Crystal & Space group & Method & Result \\
\hline
C14H8N2 & C2/c, #15 & r2SCAN+rVV10 & avg. Bader vol. (C) 10.5 Å³; avg. Bader vol. (H) 5.9 Å³; avg. Bader vol. (N) 21.5 Å³ \\
epsilon carbide (Fe3C) & - & r2SCAN meta-GGA & avg. Bader vol. (Fe) 10.6 Å³; avg. Bader vol. (C) 8.9 Å³ \\
Cu3Ga3Te4Se2 & C2 & r2SCAN+rVV10 & avg. Bader vol. (Cu) 16.3 Å³; avg. Bader vol. (Ga) 16.9 Å³; avg. Bader vol. (Te) 35.5 Å³; avg. Bader vol. (Se) 29.4 Å³ \\
Sc3Zr3TiN8 & R-3m & r2SCAN meta-GGA & avg. Bader vol. (Sc) 8.9 Å³; avg. Bader vol. (Zr) 10.8 Å³; avg. Bader vol. (Ti) 7.3 Å³; avg. Bader vol. (N) 14.3 Å³ \\
Mg2Fe3Sb & R-3m & r2SCAN meta-GGA & avg. Bader vol. (Mg) 6.3 Å³; avg. Bader vol. (Fe) 19.0 Å³; avg. Bader vol. (Sb) 27.9 Å³ \\
AlAg6Sb & P4/mmm, #123 & r2SCAN meta-GGA & avg. Bader vol. (Ag) 18.2 Å³; avg. Bader vol. (Al) 12.1 Å³; avg. Bader vol. (Sb) 23.0 Å³ \\
C19H13BrO & P-1 & r2SCAN+rVV10 & avg. Bader vol. (C) 10.6 Å³; avg. Bader vol. (H) 6.1 Å³; avg. Bader vol. (O) 18.1 Å³; avg. Bader vol. (Br) 38.4 Å³ \\
CaNi2V2O18P4 & Pmc21, #26 & r2SCAN+U & avg. Bader vol. (Ca) 12.9 Å³; avg. Bader vol. (Ni) 8.8 Å³; avg. Bader vol. (V) 6.3 Å³; avg. Bader vol. (P) 2.8 Å³; avg. Bader vol. (O) 15.3 Å³ \\
Fe2LaSr3O8 & Amm2, #38 & r2SCAN+U & avg. Bader vol. (Sr) 16.0 Å³; avg. Bader vol. (La) 18.3 Å³; avg. Bader vol. (Fe) 7.0 Å³; avg. Bader vol. (O) 13.4 Å³ \\
MnHPO3 & P21/c, #14 & r2SCAN+U & avg. Bader vol. (Mn) 10.8 Å³; avg. Bader vol. (H) 9.7 Å³; avg. Bader vol. (P) 3.6 Å³; avg. Bader vol. (O) 15.6 Å³ \\
Pa2Ac2O7 & Fd-3m, #227 & r2SCAN meta-GGA & avg. Bader vol. (Ac) 21.0 Å³; avg. Bader vol. (Pa) 19.0 Å³; avg. Bader vol. (O) 14.5 Å³ \\
PbAg2BaF8 & I-4, #82 & r2SCAN meta-GGA & avg. Bader vol. (Ag) 22.2 Å³; avg. Bader vol. (Ba) 24.0 Å³; avg. Bader vol. (Pb) 12.3 Å³; avg. Bader vol. (F) 14.4 Å³ \\
Yb2PdWO6 & C2/m & r2SCAN+U & avg. Bader vol. (Yb) 13.6 Å³; avg. Bader vol. (Pd) 18.4 Å³; avg. Bader vol. (W) 8.5 Å³; avg. Bader vol. (O) 12.7 Å³ \\
FeNaS2 & C2/m, #12 & r2SCAN+rVV10 & avg. Bader vol. (Na) 10.2 Å³; avg. Bader vol. (Fe) 11.4 Å³; avg. Bader vol. (S) 33.0 Å³ \\
Sr2Ba3Sb3 & P63/mcm, #193 & r2SCAN+rVV10 & avg. Bader vol. (Ba) 33.6 Å³; avg. Bader vol. (Sr) 22.4 Å³; avg. Bader vol. (Sb) 54.5 Å³ \\
Pt4RhB3 & Cc, #9 & r2SCAN meta-GGA & avg. Bader vol. (Rh) 14.9 Å³; avg. Bader vol. (Pt) 16.7 Å³; avg. Bader vol. (B) 6.0 Å³ \\
Rb2GeTe2Se & C2/m, #12 & r2SCAN+rVV10 & avg. Bader vol. (Rb) 30.6 Å³; avg. Bader vol. (Ge) 18.6 Å³; avg. Bader vol. (Te) 55.5 Å³; avg. Bader vol. (Se) 40.1 Å³ \\
C12H6O4·2H2O & P-1, #2 & r2SCAN+rVV10 & avg. Bader vol. (C) 10.8 Å³; avg. Bader vol. (H) 3.4 Å³; avg. Bader vol. (O) 17.7 Å³ \\
Sr3NiIr2O9 & P-3m1 & r2SCAN+U & avg. Bader vol. (Sr) 15.9 Å³; avg. Bader vol. (Ni) 8.0 Å³; avg. Bader vol. (Ir) 10.7 Å³; avg. Bader vol. (O) 11.9 Å³ \\
Ca3Si & Pnma & r2SCAN meta-GGA & avg. Bader vol. (Ca) 19.1 Å³; avg. Bader vol. (Si) 55.1 Å³ \\
C30H30N2O16Y2 & P-1, #2 & r2SCAN+rVV10 & avg. Bader vol. (N) 11.4 Å³; avg. Bader vol. (H) 5.6 Å³; avg. Bader vol. (Y) 12.0 Å³; avg. Bader vol. (C) 9.2 Å³; avg. Bader vol. (O) 16.0 Å³ \\
IrRh2 & Immm, #71 & r2SCAN meta-GGA & avg. Bader vol. (Rh) 13.3 Å³; avg. Bader vol. (Ir) 15.0 Å³ \\
Sr2GeSe4 & P21, #4 & r2SCAN+rVV10 & avg. Bader vol. (Sr) 19.8 Å³; avg. Bader vol. (Ge) 14.7 Å³; avg. Bader vol. (Se) 36.1 Å³ \\
Rh3RuLa2Si4 & P-4m2, #115 & r2SCAN meta-GGA & avg. Bader vol. (La) 20.3 Å³; avg. Bader vol. (Ru) 19.1 Å³; avg. Bader vol. (Rh) 19.1 Å³; avg. Bader vol. (Si) 15.0 Å³ \\
Pb3Po2I2 & C2/m & r2SCAN+rVV10 & avg. Bader vol. (Pb) 28.8 Å³; avg. Bader vol. (Po) 45.9 Å³; avg. Bader vol. (I) 48.6 Å³ \\
SnTiS4 & P2/m, #10 & r2SCAN+rVV10 & avg. Bader vol. (Ti) 8.9 Å³; avg. Bader vol. (Sn) 14.1 Å³; avg. Bader vol. (S) 26.4 Å³ \\
Ti13Te24 & P-1, #2 & r2SCAN+rVV10 & avg. Bader vol. (Ti) 11.1 Å³; avg. Bader vol. (Te) 35.1 Å³ \\
Mg2In6Ga & C2/m & r2SCAN meta-GGA & avg. Bader vol. (Mg) 8.3 Å³; avg. Bader vol. (In) 28.4 Å³; avg. Bader vol. (Ga) 26.2 Å³ \\
cubic K2TeCl6 & Fm-3m, #225 & r2SCAN+rVV10 & avg. Bader vol. (K) 23.0 Å³; avg. Bader vol. (Te) 16.5 Å³; avg. Bader vol. (Cl) 31.7 Å³ \\
La2TaRh3As4 & P-4m2 & r2SCAN meta-GGA & avg. Bader vol. (La) 21.1 Å³; avg. Bader vol. (Ta) 17.1 Å³; avg. Bader vol. (Rh) 19.1 Å³; avg. Bader vol. (As) 19.0 Å³ \\
GaSc4C2Sb & P-6m2, #187 & r2SCAN meta-GGA & avg. Bader vol. (Sc) 10.8 Å³; avg. Bader vol. (Ga) 30.1 Å³; avg. Bader vol. (C) 18.0 Å³; avg. Bader vol. (Sb) 31.6 Å³ \\
Fe3MnSr4O12 & Im-3m, #229 & r2SCAN+U & avg. Bader vol. (Sr) 15.0 Å³; avg. Bader vol. (Mn) 6.7 Å³; avg. Bader vol. (Fe) 6.6 Å³; avg. Bader vol. (O) 11.7 Å³ \\